Crystal, Symmetry, System, Theory, low-frequency dielectric constant
Li₃NaRb₂H₆, "C2, #5", -, r2SCAN meta-GGA, 10.5
ZrBaN₂, "I4̄2d, #122", -, DFT (PBEsol), 17.2
ordered KSe₀.₅S₀.₅, "P6₃mc, #186", (0001)-plane biaxial strain: +3%, r2SCAN meta-GGA, 7.2
Mg₇SrO₈, "P3m1, #156", -, r2SCAN+D3(BJ), 6.1